Simulation summary

HfLa2N2S2 (I4/mmm) was studied in hybrid DFT (HSE06), where its calculated band gap equals 1.81 eV. antipolar orthorhombic HfO2 was studied in M11, where its calculated band gap equals 11.86 eV. Experiment gives HfO2 (phase not stated) a band gap of 5.8 eV (approximate). InH3 (R-3c) (at 10 GPa) was studied in DFT (r2SCAN), where its calculated band gap equals 0.28 eV. NbAu3SeTe3 (R3m) was studied in hybrid DFT (HSE06), where its calculated band gap equals 1.54 eV. Within DFT (r2SCAN), Ti2Nb4Ni9 (P-1) is found to have a calculated band gap of 0.00 eV. Within DFT (LDA), PbMg4P2As2 (P4/mmm) is found to have a calculated band gap of 0.00 eV. Within DFT (PBEsol), Cr2La3N6 (I4/mmm) (no spin) is found to have a calculated band gap of 0.00 eV. cinnabar HgTe was studied in WC, where its calculated band gap equals 0.72 eV. In experiments on HgTe (zincblende, F-43m), the band gap is 0.0 eV (298 K, zero-gap, direct). Rb3SbBr6 (Fm-3m) (at 6 GPa) was studied in HSE06@PBE, where its calculated band gap equals 3.38 eV. CClF3 (Cmc21) (at 1 GPa) was studied in HSE06+D3, where its calculated band gap equals 8.76 eV. Within HSE06@PBE, Al5GaP4As2 (Cm) is found to have a calculated band gap of 2.28 eV. Within DFT (LDA), TiBe12 (I4/mmm) is found to have a calculated band gap of 0.00 eV. BAl3P4 (Amm2) was studied in GW (G0W0@HSE06), where its calculated band gap equals 1.92 eV. Within hybrid DFT (HSE06), Mg4Ta2Pd3Pt3 (P4/mmm) is found to have a calculated band gap of 0.00 eV. Within hybrid DFT (HSE06), Co4PtFeMn4 (P4mm) (remark: doubtful: the cell isn't fully relaxed) is found to have a calculated band gap of 0.00 eV. PbCuLa (P6_3mc) (-1.5% biaxial strain in the (10-10) plane) was studied in hybrid DFT (HSE06), where its calculated band gap equals 0.00 eV.